Q: What does Boltzmann transport at a constant relaxation time (r2SCAN's bands fitted to HSE06's, with spin-orbit coupling) give for monoclinic NiHf2S4 (space group Cm)?
A: The conductivity mass with 10²⁰ holes per cm³ at 300 K is 0.89 mₑ, the Seebeck coefficient with 10²⁰ holes per cm³ at 300 K from the bands alone is 128 μV/K, the ratio of the best axis's peak power factor with electrons at 300 K to the worst axis's at that doping is 2.4, the ratio of the best axis's peak power factor with holes at 300 K to the worst axis's at that doping is 1.6, the complexity factor with 10²⁰ electrons per cm³ at 300 K is 4.5 and the complexity factor with 10²⁰ holes per cm³ at 300 K is 1.3.

Task: estimate the Boltzmann transport at a constant relaxation time (r2SCAN's bands fitted to HSE06's, with spin-orbit coupling) result for Ag2GeTe3 (space group Cc).
Answer: conductivity mass with 10²⁰ holes per cm³ at 300 K 0.56 mₑ, Seebeck coefficient with 10²⁰ holes per cm³ at 300 K from the bands alone 100 μV/K, ratio of the best axis's peak power factor with electrons at 300 K to the worst axis's at that doping 1.5, ratio of the best axis's peak power factor with holes at 300 K to the worst axis's at that doping 2.2, complexity factor with 10²⁰ electrons per cm³ at 300 K 1.7 and complexity factor with 10²⁰ holes per cm³ at 300 K 1.6